ScCuAl2 (Fm-3m)
functional: DFT (r2SCAN)
E_form: -0.20 eV per atom

AgMg2ScS4 (Cmmm)
functional: DFT (r2SCAN)
E_form: -1.52 eV per atom